First-principles data

When GaAl6P7 (space group R3m) is calculated with MACE-MPA-0 (machine-learned potential), the bulk modulus K is 93 GPa.
When titanium monosilicide (space group Cmmm) (+1.6% biaxial (010) strain at constant perpendicular cell length) is calculated with GGA-PBEsol (remark: without LO-TO splitting), the highest-frequency Γ mode without LO–TO splitting is 339 cm⁻¹.
When AuIn2Sb2 (space group P-3m1) (2 GPa) is calculated with r2SCAN+rVV10, the mean density of states in a window of roughly ±0.2 eV centred on EF is 0.514 states/eV per atom.
When ordered W0.5Mo0.5SSe (space group P-6m2) ((0001) plane strained biaxially by +3%) is calculated with GFN1-xTB (tight binding) (remark: doubtful: it relaxed to a cell whose proportions differ from the given one's by over 8%), the volume is 19.1 Å3/atom.
We ran HSE06 on a freestanding sheet of indium monotelluride and found that its theoretical minimum direct energy gap is 2.466 eV.
We ran PET-MAD-S 1.6 (machine-learned potential) on SnGe2S3 (space group P-3m1) and found that its bulk modulus K is 57 GPa.
When TiMoS4 (space group P-6m2) (at 6 GPa) is calculated with LDA, the DOS(EF) is 0.303 states/eV per atom.
When ScAlP2 (space group P3m1) (4 GPa) is calculated with GGA-PBE, the length of lattice vector a is 3.962 Å, the lattice parameter c is 6.573 Å, the ρ is 2.488 g/cm³ and the average distance from each atom to its closest neighbor is 2.392 Å.
We ran r²SCAN on Y3Sc4GaN8 (space group Pmmm) and found that its volume is 12.5 Å3/atom.
When ordered Ga0.5Al0.5Bi (space group P-4m2) is calculated with HSEsol+SOC, the theoretical energy band gap is 0.00 eV.
We ran GGA-PBEsol on a freestanding sheet of lead(II) oxide and found that its theoretical energy band gap is 2.64 eV.
We ran PET-MAD-S 1.6+D3(BJ) (machine-learned potential) on Hf3S4Se2 (space group P-3m1) (ordered P-3m1 structure with 33% unlike-atom pairs) and found that its volume is 23.3 Å3/atom.
When InGa2Sb3 (space group P6_3mc) is calculated with r2SCAN+D4, the volume is 30.6 Å3/atom.
When a sheet of TiSnS2Se2 is calculated with GGA-PBE, the E_vac − EF is 5.95 eV.
When TiWO5 (space group I4mm) is calculated with GGA-PBE, the formation energy from the elements is -2.42 eV/atom.
When MoAg (space group Cmmm) (+0.75% [010]/[100] shear strain) is calculated with GGA-PBEsol, the mean density of states in a window of roughly ±0.2 eV centred on EF is 0.672 states/eV per atom, the Fermi-surface average of vF is 5.651 10⁵ m/s, the E_strain is 0.397 meV/atom and the σ_shear is 1.046 GPa.
When ordered In0.75Al0.25Sb0.5As0.5 (space group C2) ((100) plane strained biaxially by -1.6%) is calculated with MACE-MPA-0+D3(BJ) (machine-learned potential), the volume is 29.5 Å3/atom.
We ran LDA on ordered ScIn0.5Ga0.5O3 (space group Cm) and found that its formation energy from the elements is -2.85 eV/atom.
When Ga5AlN6 (space group R3) is calculated with GFN1-xTB (tight binding), the elastic constant C44 is 41.65 GPa, the Voigt-Reuss-Hill Poisson ratio ν_VRH is 0.274, the theoretical Vickers hardness (Hv, empirical model) is 7.852 GPa, the polycrystalline longitudinal elastic wave velocity vl is 5.806 km s⁻¹, the transverse sound velocity vt of the polycrystalline aggregate is 3.241 km s⁻¹ and the Debye temperature from elastic wave velocities is 458.7 K.
When Hf3Zr2TiN6 (space group C2/m) (uniaxial strain ∥ [001]: +3.6%) is calculated with r²SCAN, the mean density of states in a window of roughly ±0.4 eV centred on EF is 0.311 states/eV per atom, the E_strain is 15.55 meV/atom and the longitudinal stress in uniaxial tension (+) or compression (−) is 12.38 GPa.
When TlSbPBr (space group R3m) ((0001) plane strained biaxially by +1.6%) is calculated with GGA-PBEsol, the out-of-plane strain normal to (0001) is -2.116 %.
When CaMoO3 (space group Cmcm) is calculated with PET-OMat-S (machine-learned potential) (remark: doubtful: it relaxed to a cell whose proportions differ from the given one's by over 8%; without LO-TO splitting), the highest-frequency Γ mode without LO–TO splitting is 643 cm⁻¹.
We ran PBE+D3 on B4N3As (space group Imm2) (with the lattice vectors of B4N3P) and found that its mean density of states in a window of roughly ±0.2 eV centred on EF is 0.050 states/eV per atom.
We ran GGA-PBE on rocksalt scandium nitride (with the lattice vectors of HfN) and found that its mean density of states in a window of roughly ±0.2 eV centred on EF is 0.020 states/eV per atom.
When Sr2RuNbO6 (space group I4/m) (+1.6% biaxial (001) strain at constant perpendicular cell length) is calculated with r²SCAN, the theoretical energy band gap is 0.00 eV.
We ran r²SCAN on Sr3ZnV2O9 (space group P-3m1) and found that its largest on-site spin moment is 0.000 μ_B.
When a freestanding sheet of TiSnS4 (under an in-plane biaxial strain of -2.4%) is calculated with r²SCAN, the ionization potential is 6.50 eV.
We ran GGA-PBEsol on NaLiTa2O6 (space group R3) (+3% uniaxial strain along [1-100], other dimensions held) and found that its conduction-band effective mass is 0.68 m0.
When Ta2Nb2VMoN6 (space group P-6) is calculated with GGA-PBEsol, the mean density of states in a window of roughly ±0.4 eV centred on EF is 0.345 states/eV per atom.
We ran GGA-PBE on ordered Bi2Se0.75S0.25 (space group P3m1) (+2.4% uniaxial deformation along [0001], cell otherwise fixed) (remark: doubtful) and found that its E_strain is 2.963 meV/atom.
When ordered Hf0.25Zr0.75Se2 (space group P-4m2) is calculated with SCAN (remark: doubtful: it includes the strain energy of another functional's geometry), the formation energy from the elements is -1.23 eV/atom.
We ran AM05 on wurtzite magnesium sulfide (space group P6_3mc) and found that its bulk modulus K is 56 GPa. Measurements on MgS (Fm-3m) find a bulk modulus of 78.9 GPa.